[G0W0 from r2SCAN + r2SCAN relaxation energies] wurtzite BeO (P63mc), interstitial Co (remark: a lower state may be missing; less sure for a partly filled d or f shell; a charge may not be stable; the host's gap may be too narrow; not converged with the cell's size; not checked against measurements): trap level E_t − E_v (-2/-1) = 9.92 eV
[DFT-HSE06] GaInO₄Zn (P2/m), Oᵢ-Ga_Zn pair, Ga and Zn ordered in rows, charge 0, spin 1/2, about C1 symmetry, nucleus: Ga with 5 O at 1.82 to 2.25 Å, 4.21 Å from the atom with the most spin (remark: this charge is never the stable one): ⁶⁹Ga nuclear quadrupole coupling eQV_zz/h = 19.7 MHz, asymmetry parameter of the electric-field-gradient (EFG) tensor = 0.32, N↑ − N↓ in the atom's Voronoi cell = 0.003 electrons, l = 0 projected spin population in the atom's PAW sphere = 0.001 electrons, p-projected spin magnetization within the atom's PAW sphere = 0.003 electrons, d-orbital spin population in the atom's PAW sphere = 0.001 electrons
[transition-state theory on HSE06-D3(BJ)//r2SCAN+rVV10 with a ωB97M-V cluster correction] Si(100)-(2×1):H, one H per surface dimer atom, reaction Si-H* + MoO2Cl2 → Si-Cl* + MoHO2Cl (ligand's swap with surface hydrogen), surface supercell of 1.18 nm² (remark: not checked against measurements): log₁₀ of the rate of crossing the barrier from the gas, per free site, in s⁻¹, at p = 1 Torr and T = 100 °C = -6.3, log₁₀ of the rate of crossing the barrier from the gas, per free site, in s⁻¹, at p = 1 Torr and T = 200 °C = -4.8, log₁₀ of the rate of crossing the barrier from the gas, per free site, in s⁻¹, at p = 1 Torr and T = 300 °C = -3.9, log₁₀ of the rate of crossing the barrier from the gas, per free site, in s⁻¹, at p = 1 Torr and T = 400 °C = -3.2, common logarithm of the rate constant in s⁻¹ for the adsorbed reactant to cross the barrier at 100 °C = -1.8, common logarithm of the rate constant in s⁻¹ for the adsorbed reactant to cross the barrier at 200 °C = 1.2
[r2SCAN+rVV10] amorphous Si₃N₄, surface groups: 4.3 NH₂/nm² + 4.3 NH/nm², Mo(C6H6)2 adsorbed on a full inhibitor layer of acetic acid (bound by AcOH + NH2* → C2H3O2* + NH3; 4.3 per nm²), less one molecule per cell,, supercell area of 1.16 nm² (remark: not checked against measurements; a structure isn't fully relaxed; one patch of a glass that a learned potential made; the slab has a lower form): molecular adsorption energy (negative if bound) = -0.82 eV
[r2SCAN+rVV10//rev-vdW-DF2] MoO₂F₂ adsorbed on Mo(110) with an H precoverage of 10.7 nm⁻², A = 1.12 nm² (remark: the same calculation in rev-vdW-DF2 missed its lab check on clean surfaces): surface binding energy of the adsorbate, E_b (negative if bound) = -4.03 eV
[DFT-r2SCAN] Sn-doped polar orthorhombic (Pca2_1) ZrO₂ with Sn on 6.25% of the cation sites and uncompensated vacancies on 1.56% of the O sites, at zero stress, single quasirandom Zr₃₀Sn₂O₆₃ supercell without domain walls, tensor axes: 1 long axis, 3 along P (P = 0 in fluorite) (remark: not checked against measurements): elastic tensor component C11 = 309 GPa, elastic tensor component C22 = 358 GPa, elastic tensor component C33 = 357 GPa, elastic tensor component C23 = 116 GPa, elastic tensor component C13 = 82 GPa, elastic tensor component C12 = 113 GPa
[RPBE//r2SCAN+rVV10] Si0.5Ge0.5(100)-(2×1), with one H on each dimer atom, etch step (*Ge)(*GeH)(*Si)SiF + HF(g) → (*Ge)(*Si)SiF2 + *GeH2 (HF breaking the Si-Ge dimer bond), at a site where one Si atom starts bonded to F at 1.61, Si at 2.36, Ge at 2.39, Ge at 2.45 Å, 1.22 nm² cell (remark: not checked against measurements; one random arrangement of the alloy): adsorption energy of the unreacted molecule (negative = exothermic) = -0.06 eV, reaction energy referenced to the separated reactants = -0.93 eV
[RPBE//rev-vdW-DF2] PF on the Si-terminated PtSi(011) surface (axes b < a < c) (remark: the same calculation in rev-vdW-DF2 missed its lab check): formation energy relative to HF(g), PH₃(g) and H₂(g) = -0.17 eV
[r2SCAN+rVV10//rev-vdW-DF2] WO₂I₂/W(110) (remark: the same calculation in rev-vdW-DF2 missed its lab check; some starts fell apart, so it may be short-lived): surface binding energy of the adsorbate, E_b (negative if bound) = -6.04 eV, formation energy ΔE_f with respect to solid tungsten and gaseous HI, H₂O and H₂ = -6.58 eV
[scalar-relativistic LDA] two-atom system of uncharged In and Pt in free space, lowest state found, referenced to the free atoms (remark: not checked against measurements): interaction potential at an internuclear distance of 0.9 Å = 473.9 eV, interaction potential at an internuclear distance of 1 Å = 298.9 eV
[r2SCAN ΔSCF on HSE06 geometries] Si(001) with an overlayer of SiO₂ (model 2), O atom (bonded to 2 Si at 1.63 to 1.65 Å with an angle of 143°; 4.8 Å from the defect's centre; 0.6 Å into the amorphous SiO2 from the interface) at a regular Si-Si bond with added S (charge 0; 1.6 Å into the Si from the interface) in a stack (remark: atoms' shifts narrowly missed their lab check; one small model of the interface; the passivant doesn't stay bonded at the defect; the named bond stays whole, and another breaks): ΔE_B(O 1s) relative to the same atom in the defect-free system = -0.11 eV
[r2SCAN ΔSCF on r2SCAN+rVV10 geometries] SiO₂ (amorphous, Si-CH₃ coverage 4.1 nm⁻²), Zr atom (bonded to 4 Cl, and to 2 O of the surface) of intact adsorbed ZrCl4, θ = 0.69 nm⁻² (remark: not checked against measurements; one small patch, and a learned potential made the glass; at best metastable, as a reacted form is lower; less sure for a transition metal in a compound): shift in Zr 3d5/2 core ionisation energy relative to zirconium attached to 4 Cl in ZrCl₄ gas = -1.96 eV, Zr 3d5/2 XPS shift due to initial-state effects, relative to Zr with 4 bonded Cl neighbors in ZrCl₄ vapor = -1.17 eV, Zr 3d5/2 final-state shift (screening part only) vs. Zr bonded to 4 Cl in ZrCl₄(g) = -0.79 eV
[RPBE] Ru substituting for Al at the Σ5 (310)[001] symmetric tilt grain boundary in L1_2-Al₃Sc, solute concentration at the boundary of 1 atom/1.06 nm² (remark: not checked against measurements): Rice-Wang change in work of separation per solute atom, solute at its most stable site on either fracture surface (negative if embrittling) = 0.78 eV
[HSE06 ΔSCF on r2SCAN+rVV10 geometries] AlN(0001) with NH₂ (θ = 3/4) and NH₃ (θ = 1/4) coadsorbed on separate top-layer Al atoms, C atom (bonded to 3 H and Ga; one of 3 alike) of intact adsorbed GaMe3, θ = 1.00 nm⁻² (remark: not checked against measurements; the slab has an unscreened polarization field): E_B(C 1s) − E_B(C 1s, C bonded to 3 H and Ga in gas-phase GaMe3) = -2.13 eV
[RPBE//rev-vdW-DF2] (111)-oriented Ni₂Si surface (Pnma), outer planes as cut: Si/Si/Ni/Ni at depths of 0.0/0.2/0.8/0.9 Å, axes: 5.0 × 3.7 × 7.0 Å (remark: not checked against measurements): vacuum work function = 4.8 eV; vs measured: Ni2Si (Pnma): work function = 4.94 eV
[B2GP-PLYP-D3(BJ)//ωB97X-D3(BJ)] gas-phase dissociative electron attachment e⁻ + ZnMe(vinyl) → ZnMe + C2H3⁻ (remark: not checked against measurements): thermochemical threshold at 0 K = 2.86 eV
[PBE0-D3(BJ)] the gas-phase reaction PEt3 + HF → PEt2F + C2H6 (remark: not checked against measurements; the barrier from the reactants' complex may be much higher): H_TS − ΣH(separated reactants) at 298 K, one step = 238.2 kJ/mol, single-step activation entropy from isolated reactants at T = 298 K, p = 1 bar = -136 J/(mol K)
[ωB97M-V without VV10//ωB97X-D3(BJ)] gaseous BCl3(PMe3), name: trichloro(trimethylphosphine)boron (remark: not checked against measurements): orientationally averaged static electronic polarizability = 17.6 Å^3
[rev-vdW-DF2] Al(N(CH3)2)2Br adsorbed on Al-terminated γ-TiAl(110): ΔE_ZPE,ads = 0.05 eV, q_Bader(ads) = -1.08 e, adsorbate-induced work function change, one adsorbate per 1.37 nm² = -0.26 eV, largest harmonic frequency of the adsorbed species = 3012 cm^-1
[DFT-r2SCAN] sinoite (N₂OSi₂), V_N center, q = +1 (remark: the vacancy's electrons may be shared out unevenly): QTAIM charge of a single Si atom 3.2 Å away from the defect centre = 3.13 e, QTAIM charge of a single Si atom 3.3 Å away from the defect centre = 3.13 e, QTAIM charge of a single Si atom 3.5 Å away from the defect centre = 3.13 e, QTAIM charge of a single O atom 3.5 Å away from the defect centre = -1.64 e
[r2SCAN-D4/SMD//B3LYP-D4] aqueous cleavage of the Si-H bond of Si(OSiH3)3-H (a cluster model of silicon's native oxide) by HF2⁻ with NH4⁺, 3 additional explicit water molecules, 1 M preassociated etchant, associative pathway (remark: this method missed its lab check; the change with temperature is unreliable): log10 of the Eyring rate constant per bond (s⁻¹) at 80 °C and 1 M preassociated etchant = 1.7
[HSE06 ΔSCF on r2SCAN geometries] 2H-MoS₂ (P6₃/mmc), O_S-N_S pair, 2H polytype, at the measured lattice, charge -1, atom: Mo with 1 N at 2.02 Å, 1 O at 2.08 Å and 4 S at 2.41 to 2.42 Å, 2.0 Å from the defect (remark: such values missed their lab check, which had only other elements): ΔE_B(Mo 3d) relative to the perfect crystal = -0.18 eV
[transition-state theory on rev-vdW-DF2//r2SCAN+rVV10] bare Ru(0001), reaction nPrCOOH → C4H7O2* + H* (by O-H scission; nPrCOOH = butanoic acid), 1.01 nm² cell, gas at 10 Pa (remark: this method missed its lab check on sticking probabilities; with estimated vibrations): Arrhenius activation energy of the surface reaction starting from the adsorbed state at 250 °C = 0.23 eV, log10(k/s⁻¹) from the adsorbed state at 250 °C = 10.9, log10 of the back-reaction rate constant in s⁻¹ at 250 °C = 1.0, log10 of the reaction probability at 250 °C = 0.0
[scalar-relativistic r2SCAN] two-atom system of uncharged Ar and K in free space, sign convention: + for a positive K end, state: lowest found: dipole moment function μ(R) at R = 0.45 Å = 1.81 D, dipole moment function μ(R) at R = 0.5 Å = 1.34 D, dipole moment function μ(R) at R = 0.6 Å = 0.61 D, dipole moment function μ(R) at R = 0.7 Å = 0.27 D, dipole moment function μ(R) at R = 0.8 Å = 0.33 D, dipole moment function μ(R) at R = 0.9 Å = 0.31 D
[HSE06 on r2SCAN geometries] Si-doped GaN (P63mc, 2.08% of Ga sites substituted, 9.2×10²⁰ cm⁻³), periodic neutral impurities, r2SCAN lattice of the undoped host, spin-orbit coupling neglected (remark: not checked against measurements): E_F − E_CBM = 1.174 eV
[transition-state theory on HSE06-D3(BJ)//r2SCAN+rVV10] amorphous Al2O3 with 7.2 OH per nm², MoO2Cl2 adsorbed on a full inhibitor layer of 2,2,6,6-tetramethyl-3,5-heptanedione (enol) (bound by Hthd + OH* → C11H19O2* + H2O; 1.8 per nm²), less one molecule per cell,, 1.11 nm² cell (remark: not checked against measurements; one patch of a glass that a learned potential made; the slab has a lower form; with estimated vibrations): Arrhenius E_a for molecular desorption at 400 °C = 1.79 eV, log10 of the molecular desorption rate constant in s⁻¹ at 250 °C = 0.4, log10 of the molecular desorption rate constant in s⁻¹ at 400 °C = 4.3, log10 of the molecular desorption rate constant in s⁻¹ at 550 °C = 6.7
[DFT-PBEsol] an SnS-type monolayer of SnTe, at -1% biaxial strain, in a form with no polar shift, on the polar form's lattice (remark: not checked against measurements; it has no polar well): energy difference ΔE relative to the polar phase = 0.00 meV per 4-atom cell
[rev-vdW-DF2] decomposition of chemisorbed or physisorbed Ti(NH₂)Br₃ to surface-bound Ti(NH)Br₃ and H on N/Ti-terminated TiN(100) (remark: this method puts whole depositions too far uphill): ΔE of reaction with adsorbates at infinite separation = 0.82 eV
[rev-vdW-DF2] SiOC(CF₃)(CHC(CF₃)(O)) surface species on Ir(211): shortest adsorbate-to-substrate O–Ir bond distance = 2.00 Å, shortest adsorbate-to-substrate C–Ir bond distance = 2.14 Å, shortest adsorbate-to-substrate Si–Ir bond distance = 2.38 Å, max. O-C bond length (adsorbate) = 1.44 Å, length of the longest C-C bond within the adsorbed species = 1.57 Å, r(O–Si) within the adsorbate = 1.68 Å
[r2SCAN (VASP)] AsB (F-43m), Be on B's site at the coherent twin boundary on (111), rotation twin, q = -1 (remark: not checked against measurements; uncertain by about 0.005 eV from the potential step across the fault): dopant segregation energy at the site closest to the fault plane, taken from the side of the polar fault with the lower dopant energy, negative values meaning segregation is favored = -0.013 eV, dopant segregation energy at the most favorable site near the fault, taken from the side of the polar fault with the lower dopant energy, negative values meaning segregation is favored = -0.027 eV
[DFT-r2SCAN] amorphous In-Zn oxide (In:Zn = 5:1), H atom (neighbours In at 1.87 Å (which has 4 O), In at 2.11 Å (5 O), In at 2.19 Å (5 O); nearest O at 2.54 and 2.57 Å) at an O vacancy holding two H (charge +1; as two H on metals; the missing O was bonded to 3 In; nearest metals In at 2.1 Å, In at 2.1 Å, In at 2.2 Å, Zn at 3.3 Å and Zn at 3.4 Å) (remark: a learned potential made the glass; the structure isn't a minimum in HSE06; this form is never the stable one in HSE06): site-projected s spin magnetisation (PAW sphere) = 0.002 electrons
[DFT-r2SCAN] regular Ga-O bond near the a-HfO₂/a-InGa₃Zn₂O₈ interface, 2.2 Å into the amorphous InGa3Zn2O8 from interface 1, total charge 0, reaction: Ga-O + NH3 → Ga-NH2 + H-O (remark: one path at one site in one model; not checked against measurements): E_IS relative to neutral site + NH₃(g) = 0.30 eV